Calculated properties

formula	symmetry	system	theory	result
AlGa4Ir	I4/mcm	-	PET-OMat-S (machine-learned potential)	mean atomic volume 17.0 Å3/atom
InAl3N4	Pm	neutral N vacancy (site 6 of 8), 32-atom cell, from the pure elements	DFT (r2SCAN)	defect formation enthalpy ΔHf 5.11 eV